First-principles data

## tetragonal SrTiO3(001) in a reconstructed, hydroxylated SrO-terminated form with OH shared between two Sr and lattice OH, after adsorption of 0.8 HF nm⁻², in-plane supercell area: 1.21 nm2
RPBE//r2SCAN+rVV10 results
remark: a rebuilt layer, which a real surface needn't reach
ΔE_vac vs. the unmodified surface (referenced to the potential deep in the slab): 0.08 eV

## initially bare (110)-oriented GaAs after a surface uptake of 0.7 × 10¹⁴ HCl/cm², in-plane supercell area: 1.35 nm2
RPBE//r2SCAN+rVV10 results
remark: r2SCAN+rVV10 missed its lab check on level shifts
ΔE_vac vs. the unmodified surface (referenced to the potential deep in the slab): 0.25 eV

## initially bare α-Al2O3(1-102), after replacing 4.1 O per nm² by 2 Br each, 1.22 nm² cell
RPBE//r2SCAN+rVV10 results
remark: a rebuilt layer, which a real surface needn't reach
ΔE_vac vs. the unmodified surface (referenced to the potential deep in the slab): 1.60 eV

## otherwise clean (10-10) surface of wurtzite ZnO at an adsorbed hydrogen coverage of 6.0 atoms nm⁻², in-plane supercell area: 1.34 nm2
r2SCAN+rVV10 results
ΔE_vac vs. the unmodified surface (referenced to the potential deep in the slab): 0.40 eV

## anatase TiO2(001) with 7.0 O nm⁻² substituted by S, starting from the clean surface, in-plane supercell area: 1.28 nm2
RPBE//r2SCAN+rVV10 results
remark: the starting surface has a lower form
ΔE_vac vs. the unmodified surface (referenced to the potential deep in the slab): 1.37 eV

## GaN(10-10):OH,H (one OH per top Ga, one H per top N) with 6.1 OH nm⁻² → Br, in-plane supercell area: 0.99 nm2
rev-vdW-DF2//r2SCAN+rVV10 results
ΔE_vac vs. the unmodified surface (referenced to the potential deep in the slab): 0.97 eV

## initially bare Ge(100), with buckled dimers (p(2×2)), after adsorbing 12.5 N per nm², 1.28 nm² cell
RPBE//r2SCAN+rVV10 results
remark: a rebuilt layer, which a real surface needn't reach; r2SCAN+rVV10 missed its lab check on level shifts
ΔE_vac vs. the unmodified surface (referenced to the potential deep in the slab): 0.05 eV

## rearranged amorphous SiO2 with free OH groups after adsorption of 4.1 HF/nm², in-plane supercell area: 1.45 nm2
r2SCAN+rVV10 results
remark: a rebuilt layer, which a real surface needn't reach; one patch of a glass that a learned potential made
ΔE_vac vs. the unmodified surface (referenced to the potential deep in the slab): -0.21 eV